DFT results

compound  space group  method  La 5d electron count per atom (filled states)  occupied La 5d band center relative to the Fermi level [eV]  La 4f electron count per atom (filled states)  occupied La 4f band center relative to the Fermi level [eV]  Mn 3d electron count per atom (filled states)  occupied Mn 3d band center relative to the Fermi level [eV]
tetragonal MnLaC  P4/nmm  r²SCAN+rVV10  2.2  -2.00  0.2  -1.83  5.7  -2.59